{"formula": "trigonal IrPt", "sg": "#164", "case": "4:4 superlattice", "xc": "PBE", "density of states within about 0.4 eV of the Fermi level [states/eV per atom]": 1.449}
{"formula": "HfZrV2Re2", "sg": "Imm2", "case": "1 + 1 superlattice", "xc": "PBE", "density of states within about 0.4 eV of the Fermi level [states/eV per atom]": 0.627}
{"formula": "monoclinic CrMoNi₆", "sg": "#11", "case": "2:2 superlattice", "xc": "PBE", "remark": "not the ground state", "density of states within about 0.4 eV of the Fermi level [states/eV per atom]": 1.103, "spin polarisation near the Fermi level [%]": 22.23, "largest spin moment on one atom [μB]": 1.492}
{"formula": "trigonal AgNiPdSn", "sg": "#156", "xc": "LDA", "density of states within about 0.4 eV of the Fermi level [states/eV per atom]": 0.478}
{"formula": "trigonal ordered SnSSe₀.₅Te₀.₅", "sg": "#156", "xc": "LDA", "density of states within about 0.4 eV of the Fermi level [states/eV per atom]": 0.274}
{"formula": "Si6GeCSn4", "sg": "Pc", "case": "2 + 2 superlattice", "xc": "PBEsol", "density of states within about 0.4 eV of the Fermi level [states/eV per atom]": 0.257}
{"formula": "fluorite-type CoSi₂", "xc": "PBE", "density of states within about 0.4 eV of the Fermi level [states/eV per atom]": 0.363}
{"formula": "Au2AgIn", "sg": "Pmm2", "xc": "WC", "density of states within about 0.4 eV of the Fermi level [states/eV per atom]": 0.253}
{"formula": "trigonal GeSe₂", "sg": "#164", "xc": "PBE+D3", "density of states within about 0.4 eV of the Fermi level [states/eV per atom]": 0.305}
{"formula": "orthorhombic ordered YHf₀.₅Ti₀.₅C₄", "sg": "#47", "case": "2:2 superlattice", "xc": "PBEsol", "density of states within about 0.4 eV of the Fermi level [states/eV per atom]": 0.234}
{"formula": "Pt", "sg": "Fm-3m", "xc": "PW91", "remark": "doubtful", "density of states within about 0.4 eV of the Fermi level [states/eV per atom]": 1.563}
{"formula": "trigonal HfZrCN", "sg": "#156", "case": "3:3 superlattice", "xc": "WC", "density of states within about 0.4 eV of the Fermi level [states/eV per atom]": 0.245}